Computed values

compound	space group	case	theory	remark	result
tetragonal Ga2 In1 Pt8 Ti2 Zn3	I4/mmm, No. 139	-	r2SCAN+rVV10	doubtful: it includes the strain energy of another functional's geometry	formation energy -0.7 eV per atom
CrInF6	R-3	-	PBEsol+SOC	-	net magnetic moment 0.4 μB per atom
orthorhombic Bi1 Li9 Sb2	Immm, No. 71	+1.5% isotropic strain within the (001) plane	GLLB-SC	-	hole mass (harmonic mean over directions) 0.283 m_e
orthorhombic In1 Ni2 Y2	Immm, No. 71	-	BEEF-vdW	-	density of states within about 0.2 eV of the Fermi level 0.761 states/eV per atom
monoclinic As2 Sb1 Sn4	C2, No. 5	-	HSE06	-	calculated band gap 0.0 eV
orthorhombic Ca1 O6 Pd2 Sr1	Amm2, No. 38	-	r²SCAN	-	lattice constant a 7.511 Å; lattice constant b 3.139 Å; lattice constant c 10.01 Å; density 6.143 g/cm³; mean distance to the nearest neighbour 2.093 Å; shortest distance from Pd to its first shell of neighbours 1.996 Å
tetragonal Al9 Ni1 Ru2 Ta4	P4mm, No. 99	-	vdW-DF-C09	doubtful: it includes the strain energy of another functional's geometry	formation energy -0.2 eV per atom
Au2SnSb2	R-3m	+1.5% biaxial strain in the (0001) plane	r²SCAN	-	density of states within about 0.2 eV of the Fermi level 0.447 states/eV per atom; energy relative to the unstrained cell 2.427 meV/atom; mean in-plane stress, positive in tension 1.044 GPa
monoclinic Cl5 H1 Si2	P21/c, No. 14	under 1.5 GPa	HSEsol	doubtful	mean electron effective mass 1.89 electron masses
MnP-type nickel monosilicide	Pnma, No. 62	-	r²SCAN	-	longest distance from Ni to its first shell of neighbours 2.695 Å
NaTlAu2I4	I222	-	PET-OMAD-S (machine-learned potential)	doubtful: it relaxed to a cell whose proportions differ from the given one's by over 8%	volume 35 Å³ per atom
trigonal Bi2 O6 Sr1	P-31m, No. 162	-	PBEsol	-	mean electron effective mass 0.37 electron masses
cubic Cu3 Te4 Zn1	P-43m, No. 215	-	HSE06	-	calculated band gap 0.0 eV
orthorhombic Ir1 Mg3 Ta4	Pmmm, No. 47	-	r²SCAN	-	volume 17 Å³ per atom
orthorhombic Bi1 Ga2 O8 Ta1	Cmmm, No. 65	under 6 GPa	PBEsol	-	volume 11 Å³ per atom
rhombohedral N8 Sc3 Ti5	R-3m, No. 166	uniaxial strain ∥ [1-100]: -1%	r²SCAN	-	lattice constant a 6.073 Å; lattice constant c 15.07 Å; density 5.002 g/cm³; mean distance to the nearest neighbour 2.135 Å; shortest distance from Sc to its first shell of neighbours 2.193 Å; longest distance from Sc to its first shell of neighbours 2.208 Å
monoclinic F1 H11 Y4	Cm, No. 8	lattice fixed to that of La4H11F	N12-SX	doubtful: a control may not isolate what it is meant to, or may not be quite as described	calculated smallest direct gap 2.321 eV
trigonal C1 Cd3 Mn9 N2	P-3m1, No. 164	-	SevenNet-0 (machine-learned potential)	-	shear modulus (Hill average) 50.80 GPa; Young's modulus (Hill average) 133.0 GPa; elastic constant C11 184.4 GPa; elastic constant C12 82.99 GPa; elastic constant C13 83.02 GPa; elastic constant C33 180.2 GPa
CaZrTeO6	P312	-	PET-OMat-S (machine-learned potential)	-	elastic constant C44 34.00 GPa; Poisson's ratio (Hill average) 0.293; longitudinal speed of sound in a polycrystal 5.670 km/s; transverse speed of sound in a polycrystal 3.066 km/s; elastic Debye temperature 421.0 K
tetragonal Co5 Mo1 Ni1 Ta1	P4/mmm, No. 123	-	r²SCAN	-	lattice constant a 3.605 Å; lattice constant c 7.115 Å; density 11.32 g/cm³; mean distance to the nearest neighbour 2.518 Å
CaTl2I4	C2/m	-	evGW0@r2SCAN	-	calculated smallest direct gap 4.798 eV
monoclinic Pb3 S2 Se4 Zn3	Cm, No. 8	lattice fixed to that of Cd3Zn3S2Se4	HSEsol	-	calculated band gap 1.7 eV
orthorhombic Ba1 Mg1 S2	Pmmn, No. 59	-	MACE-MPA-0 (machine-learned potential)	-	lowest optical phonon at the zone centre (negative if imaginary) 52.69 cm⁻¹
tetragonal Cd1 Lu1 Sn2	P4/nmm, No. 129	-	PBEsol	-	volume 23 Å³ per atom